1. interstitial O near the a-HfO2/a-SiO2 interface, 1.8 Å into the amorphous HfO2 from interface 2, bonded to 4 Hf at charge +2, bonded to 2 Hf + 1 Si at charge -2: r²SCAN (remark: one site in one model; a metastable level in HSE06; includes a wider rearrangement of the stack; the defect moves or rebonds away from this site; not converged with the cell's size; its depth differs with its charge; the same calculation in HSE06 missed its lab check) -1/-2 CTL referenced to the VBM of amorphous HfO2 0.49 eV